With HSE06@PBE, we obtain for a two-dimensional (2D) nanosheet of BiSbTe₃ (space group C2/m) (1 layer thick) an E_vac − E_VBM of 5.4 eV.
With PBE, we obtain for AuNa₂Sb (space group Cmcm) a formation energy of -0.5 eV/atom.